Computed values

At the GGA-PBEsol level, zinc-blende ZnS ((001) biaxial strain, ε = +2.4%) shows a mass per unit volume of 4.154 g/cm3, a mean nearest-neighbour distance of 2.332 Å, a shortest S–neighbor distance in the first coordination shell of 2.332 Å and a longest S–X distance (X = first-shell neighbor) of 2.332 Å. Experimentally, unstrained ZnS (β (cubic), F-43m) has a density of 4.1 g/cm³ (theoretical density).
At the GGA-PBEsol level, Sr2HgN2 [I4/mmm] shows a mass per unit volume of 6.794 g/cm3, a mean nearest-neighbour distance of 2.217 Å, a lattice parameter a of 3.832 Å, a unit cell dimension c of 13.44 Å and a mean Hg-site bond distance (CN = 2) of 2.047 Å.
At the r²SCAN level, cubic Li₃Bi [Fm3̄m] shows a mass per unit volume of 5.116 g/cm3, a mean nearest-neighbour distance of 2.893 Å, a lattice parameter a of 6.682 Å and a mean bond length at the Bi site for 8-fold coordination of 2.893 Å. In experiments on it, the density is 5.03 g/cm³ (cubic, X-ray) and a = 6.71 Å (DO_3).
At the r²SCAN level, trigonal TiTa₂C₃ [P3̄m1] shows a mass per unit volume of 11.37 g/cm3, a mean nearest-neighbour distance of 2.209 Å, a lattice parameter a of 3.135 Å, a unit cell dimension c of 7.649 Å and a mean Ti-site bond distance (CN = 6) of 2.200 Å.